We ran B1WC on Bi2SrS4 (No. 166) and found that its calculated bandgap is 1.86 eV. We ran DFT (PBEsol) on Bi2Sn2Ag3Cu3 (No. 6) (remark: doubtful) and found that its density of electronic states g(E) within roughly 0.2 eV on either side of the Fermi level is 0.380 states/eV per atom. When Cu5Cr (No. 65) is calculated with DFT-LDA, the net spin moment is 0.58 Bohr magnetons per atom. When C9H7P3 (No. 2) (biaxial ε_∥ = +1%, (001) plane) is calculated with rVV10 (remark: doubtful), the effective mass of electrons is 1.64 m_0. We ran mBEEF on TiP-type HfAs (P63/mmc) (+2% biaxial strain in the (0001) plane) and found that its R(589 nm) is 49.33 %, its 589 nm refractive index is 2.774, its extinction coefficient k at 589 nm is 2.767, its 193 nm refractive index is 1.885 and its extinction coefficient k at 193 nm is 2.393. When C14H12N2S4 (No. 2) (under an applied pressure of 4 GPa) is calculated with MACE-MPA-0+D3(BJ) (machine-learned potential) (remark: without LO-TO splitting), the ω_max(Γ) is 3158 cm^-1. We ran r2SCAN meta-GGA on Ga4InN2As3 (No. 44) and found that its volume per atom is 18.4 Å³/atom. We ran vdW-DF3-opt2 on CoTiSi (No. 62) (+2% uniaxial deformation along [100]) and found that its density of electronic states g(E) within roughly 0.4 eV on either side of the Fermi level is 0.757 states/eV per atom. When ZrFeMnGe2 (No. 119) (biaxial ε_∥ = +2%, (110) plane) is calculated with DFT (PBEsol), the density of electronic states g(E) within roughly 0.2 eV on either side of the Fermi level is 0.679 states/eV per atom, the spin polarization around the Fermi energy is -23.81 %, the maximum site-projected spin moment is 2.397 Bohr magnetons, the strain energy E_s is 10.57 meV atom⁻¹ and the mean in-plane stress (negative in compression) is 5.652 GPa. We ran SCAN on Zn3Pd2 (No. 164) and found that its density of electronic states g(E) within roughly 0.2 eV on either side of the Fermi level is 0.354 states/eV per atom. We ran WC on Au2BaO2 (No. 141) and found that its bulk modulus B_0 is 75 GPa. We ran rev-vdW-DF2 on Cu2Ca3O4Cl2 (No. 139) (biaxial ε_∥ = +1%, (100) plane) and found that its density of electronic states g(E) within roughly 0.4 eV on either side of the Fermi level is 0.145 states/eV per atom. We ran SCAN0 on Ag2SnS2Te (Cmc21) (+1.5% uniaxial strain along [100]) and found that its calculated minimum vertical band gap is 1.984 eV. We ran SevenNet-l3i5 (machine-learned potential) on Cd4HgTe2Se3 (Cm) (-1.5% biaxial strain in the (100) plane) and found that its strain energy E_s is 2.842 meV atom⁻¹ and its mean in-plane stress (negative in compression) is -0.939 GPa. When rock-salt TlCl (Fm-3m) (+1% biaxial strain in the (110) plane) is calculated with HSE06 hybrid DFT, the calculated bandgap is 3.32 eV. As measured, unstrained TlCl (CsCl structure, Pm-3m) has a band gap of 3.25 eV (4.2 K, indirect, X6+ to R6-). We ran r2SCAN meta-GGA on ScHf2Fe9 (R-3m) and found that its calculated bandgap is 0.00 eV. When TaZrScO6 (No. 102) is calculated with SevenNet-0 (machine-learned potential), the volume per atom is 12.6 Å³/atom. When Ni3C (No. 182) (biaxial ε_∥ = +0.75%, (10-10) plane) is calculated with r2SCAN meta-GGA, the lattice constant c is 4.311 Å, the mass density is 8.121 g/cc, the average nearest-neighbor distance is 1.872 Å, the shortest C–neighbor distance in the first coordination shell is 1.872 Å, the longest C bond length in the first coordination shell is 1.879 Å and the ε_⊥ (normal to the (10-10) plane) is -0.838 %. In experiments on unstrained Ni3C (R-3c), the density is 7.957 g/cm³ (298 K). We ran r2SCAN meta-GGA on AlNaSiS4 (No. 82) and found that its formation energy is -1.15 eV atom⁻¹. When PtZr2Si2 (No. 71) is calculated with DFT (PBEsol), the volume per atom is 16.6 Å³/atom. We ran HSE06 hybrid DFT on YbKS2 (No. 194) (remark: 4f levels left out) and found that its calculated minimum vertical band gap is 4.165 eV, its G_H is 30.93 GPa, its Hill Young's modulus E_H is 76.43 GPa, its elastic tensor component C11 is 98.90 GPa, its elastic tensor component C12 is 28.85 GPa and its elastic tensor component C13 is 23.21 GPa. When NbRu2Ni (P4/mmm) (-2.4% biaxial strain in the (100) plane) is calculated with SevenNet-0 (machine-learned potential), the volume per atom is 14.0 Å³/atom. We ran HSE06 hybrid DFT on VAg3O4 (No. 215) (at the lattice parameters of Ag3PO4) and found that its calculated bandgap is 1.57 eV. When Ni2Mn3RuFe2 (No. 160) is calculated with DFT (PBEsol) (remark: doubtful), the mass density is 9.438 g/cc, the average nearest-neighbor distance is 2.449 Å, the length of lattice vector a is 2.493 Å, the lattice constant c is 48.54 Å and the ⟨d⟩ from the Ru site to its 12 NNs is 2.527 Å. We ran HSE12s on rutile VO2 (No. 136) (remark: doubtful: the cells may be in different spin or electronic states, so their differences needn't come from the stated change) and found that its maximum site-projected spin moment is 0.890 Bohr magnetons. When CsRbMnF5 (Pmmm) is calculated with vdW-DF2 (remark: doubtful), the effective mass of electrons is 5.49 m_0. When ZrTi3N2 (Imma) is calculated with v2-sregTM, the density of electronic states g(E) within roughly 0.4 eV on either side of the Fermi level is 0.507 states/eV per atom. We ran SevenNet-l3i5 (machine-learned potential) on WMo2CrC4 (Cm) and found that its polycrystalline shear wave velocity is 3.945 km s⁻¹ and its Debye temperature from elastic constants is 608.6 K. We ran DFT (PBEsol) on FeMoTi (No. 74) and found that its calculated bandgap is 0.00 eV. We ran HSE06 hybrid DFT on K3BSb2 (C2/c) (on the lattice of K3BAs2) and found that its calculated bandgap is 1.56 eV. When Ni3Co3FeMn (No. 66) is calculated with SevenNet-l3i5 (machine-learned potential), the formation energy is -0.04 eV atom⁻¹. When Al8N7As (Fmm2) is calculated with DFT (PBEsol) (remark: without LO-TO splitting), the ω_max(Γ) is 711 cm^-1.